{"compound": "a shorted capacitor of tetragonal (P4mm) BaTiO3 (001) between Ir-ended IrAl(001) electrodes", "system": "17 cation planes thick, ending in TiO2, CsCl-type IrAl strained to fit the film, abrupt single-domain model, planes counted from the interface that the polarization points away from", "method": "r²SCAN+rVV10", "remark": "not checked against measurements; the electrode is strained by up to 6.2%", "electronic density of states D(EF) in cation layer 13 [per eV per cation]": 0.13, "electronic density of states D(EF) in cation layer 14 [per eV per cation]": 0.0027, "electronic density of states D(EF) in cation layer 15 [per eV per cation]": 0.26, "electronic density of states D(EF) in cation layer 16 [per eV per cation]": 0.0072, "electronic density of states D(EF) in cation layer 17 [per eV per cation]": 0.47}
{"compound": "gas-phase reaction SiMe3(NiPr2) → SiMe3(NHiPr) + propene", "method": "transition-state theory on PBE0-D3(BJ)", "remark": "not checked against measurements", "log10 of the first-order rate coefficient at the high-pressure limit, in s⁻¹, at 200 °C": -17.4, "log10 of the first-order rate coefficient at the high-pressure limit, in s⁻¹, at 300 °C": -12.1, "log10 of the first-order rate coefficient at the high-pressure limit, in s⁻¹, at 400 °C": -8.3}
{"compound": "amorphous In-Ga-Zn oxide (In:Ga:Zn = 1:3:6)", "system": "Zn atom (bonded to 5 O; 3.31 Å from the defect) at interstitial H (charge -1; as a hydroxyl; nearest metals Zn at 2.4 Å, Zn at 2.5 Å, Ga at 2.8 Å, Ga at 2.9 Å and Zn at 2.9 Å)", "method": "r2SCAN", "remark": "not checked against measurements; a learned potential made the glass; it may ionize in a larger cell; metals trap two of the electrons, and in HSE06 such forms are almost never as stable as charge +1; without the cell's charged background, about 0.2 eV higher per unit of positive charge; with the core hole its sign may differ", "initial-state chemical shift of the Zn 1s binding energy from its mean in the defect-free film [eV]": 0.40, "initial-state Zn 1s core-level binding energy shift relative to the same atom in the defect-free structure [eV]": 0.15}
{"compound": "Al on N's site in a stack of monoclinic ZrO2(010) between TiN(001) electrodes", "system": "2.4 Å from the electrode's outer plane at interface 1, at a site bonded to 5 Ti, 9.2×10¹³ per cm²", "method": "LAK", "remark": "one site in one model; the defect moves or rebonds away from this site; includes another atom's leaving its site; includes a wider rearrangement of the stack; the oxide holds a little charge at the Fermi level; only its sign was checked against measurements", "shift in electron barrier height (positive if the EWF increases) [eV]": -0.10}
{"compound": "second transition state in the aqueous cleavage of the Si-N bond of Si(OH)3-NH2 (a cluster model of silicon nitride) by water", "system": "no further explicit waters, etchant at 1 mol/L, associative path; at this point: Si-N breaks", "method": "ωB97M-V/SMD//B3LYP-D4", "Wiberg bond order (WBO) of the silicon–nitrogen bond to the leaving group": 0.14, "net atomic charge of the silicon centre from intrinsic atomic orbitals [e]": 1.92, "charge of the departing N atom in the intrinsic atomic orbital basis [e]": -0.83}
{"compound": "aluminum nitride AlN", "system": "point defect Cd_Al, charge -1, no free-carrier scattering, averaged over directions", "method": "PBEsol (partly with r²SCAN force constants) + T-matrix and Boltzmann transport", "remark": "the same calculation in r2SCAN missed its lab check on dopants that give free carriers; the defect's scattering is probably a little low; from a small supercell, whose images affect the defect strongly", "n_defect for a 10% reduction in κL at room temperature [cm⁻³]": 2.3e+18, "n_defect for a 50% reduction in κL at room temperature [cm⁻³]": 5.3e+19}
{"compound": "Nb", "space_group": "Im3̄m", "system": "jump of one matrix niobium atom into an adjacent vacant niobium site, 2.86 Å jump with fractional vector 0.5, 0.5, 0.5", "method": "PBEsol + a wind-force scattering model", "remark": "the same calculation in r2SCAN missed its lab check; its sign is often wrong in transition metals", "electron-wind coefficient K = Z*_wind ρ for current along the jump (negative for a push along the electron flow) [μΩ cm]": 114}
{"compound": "H:Si(100)-(2×1) with one Si–H bond per dimer atom", "system": "ordered monolayer of the alkene C20H40 (Si-H* + R-CH=CH2 → Si-CH2CH2R*, R = octadecyl), 3.38 molecules per nm², 2 per cell", "method": "rev-vdW-DF2", "remark": "this kind of calculation missed its lab check; such tilts were far too large", "average tail tilt angle from the surface normal [°]": 56}